{"compound": "regular Si-Si bond with added H and Cl near the interface of SiO2 on Si(001) (model 2)", "system": "1.9 Å deep in Si, measured from interface 1", "method": "DFT-HSE06", "remark": "one site in one model; shallow levels aren't counted", "Fermi-level-independent charge state within the band gap of Si [e]": 0.00}